DFT results

Within RPBE on r²SCAN+rVV10 geometries, single Re atom on freestanding monolayer h-BN with a divacancy (remark: the same calculation in r2SCAN+rVV10 missed its lab check) is found to have an energy of the lowest-energy site referenced to the adatom on the pristine sheet of -7.85 eV and a transition-state energy of through-layer migration, adatom on the pristine layer as reference of -6.80 eV.
Within HISS, the O-site N dopant in low-density a-InGaZnO4 (4.75 g/cc) (on O site, pre-defect bond distances to Ga/In/In = 1.81/2.05/2.21 Å) (remark: a learned potential made the glass; not checked against measurements, and a related check on crystals missed; one site in one model; may include the glass's own relaxation) is found to have a (+1/-1) thermodynamic transition level below the conduction band edge of 1.55 eV and a (+1/-1) thermodynamic transition level above the valence band edge of 2.09 eV.
a 180° wall with an (010) wall plane in the polar o-phase (Pca2_1) of ZrO2 (with the tetragonal pattern reversed and the polar layers shifted by half a cell, strained across the polar axis by -3% along a and 0% along b) was studied in LDA on r²SCAN+rVV10 geometries (remark: not checked against measurements), where its domain wall energy density equals 269.4 mJ/m².
MgO (Fm-3m, cubic) (under (111)[-1-12] shear, all other stress components relaxed) was studied in DFT (r2SCAN) (remark: this method missed its lab check; in r2SCAN an instability sets in before the peak), where its ideal shear strength τ_max (first peak of true stress vs. strain) equals 17.1 GPa and its theoretical shear strength normalised by the shear modulus equals 0.138.
The etch step (*Si)SiF3 + *Si-F → *Si-*Si + SiF4(g) (SiF4 leaving, with a neighbour's F; once the site has reacted with 2 F2) on (110)-oriented silicon in which every top surface atom carries one F atom (simulation cell of 1.25 nm²) was studied in HSE06-D3(BJ)//r²SCAN+rVV10 (remark: its k-points omit Γ, so the gap may be too wide; the saddle covers only a later part of the step), where its theoretical energy gap E_g of the thin slab with its surface states at the transition state equals 2.20 eV.
Within r²SCAN+rVV10, the reaction Si-C + HCl → Si-Cl + H-C of one molecule with one Si-C bond in hydrogenated amorphous silicon carbon nitride (SiCN:H) with 39 at.% H (model composition Si36N22C28H54) (one representative site, d(Si–C) = 1.87 Å, attacked Si bound to 1 N + 3 C, leaving C to 2 H + 2 Si, ∠Si–C–X = 105°, 113°, 117°) (remark: barely checked against measurements; the glass is a bond-switching model; probably about 0.2 eV too low, to judge by coupled cluster on molecules; the highest of 2 saddles) is found to have an energy of the activated complex relative to the free gas and the bare glass of 1.79 eV and an E_a (from the molecule's lowest state next to the bond) of 2.16 eV.
the formation of the SbCl2(NH3)⁺/Cl⁻ ion pair in electron collisions with free SbCl3(NH3) molecules was studied in CCSD(T)//ωB97X-D3(BJ) (remark: not checked against measurements), where its thermochemical onset at 0 K equals 6.40 eV.
the loss of CH3O from Al(CH3CH(CH2)CH3)(CH3O)* to give Al(CH3CH(CH2)CH3)* and CH3O* on the Al-terminated (110) surface of Al3Ta was studied in r²SCAN+rVV10//rev-vdW-DF2 (remark: the same calculation in rev-vdW-DF2 missed its lab check), where its forward barrier E_a,fwd, referenced to the adsorbed reactant equals 0.89 eV.